First-principles data

Task: estimate the transition-state theory on ωB97M-V//PBE0-D3(BJ) result for the gas-phase reaction GeBr4 + HF → GeFBr3 + HBr (remark: not checked against measurements; the barrier from the reactants' complex may be much higher).
Answer: log10 of the pseudo-first-order rate constant in s⁻¹ at 100 Pa of co-reactant and 200 °C -9.7, log10 of the pseudo-first-order rate constant in s⁻¹ at 100 Pa of co-reactant and 300 °C -7.4 and log10 of the pseudo-first-order rate constant in s⁻¹ at 100 Pa of co-reactant and 400 °C -5.8

Q: What does LAK on r2SCAN geometries give for an O atom (neighbours Zn at 2.00 Å (which has 4 O), In at 2.13 Å (5 O), In at 2.14 Å (6 O); H at 2.27 Å; 2.27 Å from the defect) at interstitial H (charge 0; as H on metal; nearest metals Zn at 1.9 Å, In at 2.1 Å, In at 2.4 Å, Zn at 2.8 Å and In at 3.3 Å) in amorphous In-Ga-Zn oxide (In:Ga:Zn = 3:1:2) (remark: a learned potential made the glass; the structure isn't a minimum in HSE06; this form is never the stable one in HSE06)?
A: The isotropic component of the ¹⁷O hyperfine tensor is -44.0 MHz, the smallest-magnitude ¹⁷O A-tensor principal component is -16.0 MHz, the ¹⁷O hyperfine coupling A$_{yy}$ (intermediate-magnitude principal value) is -16.0 MHz and the principal ¹⁷O hyperfine coupling constant of largest magnitude is -101 MHz.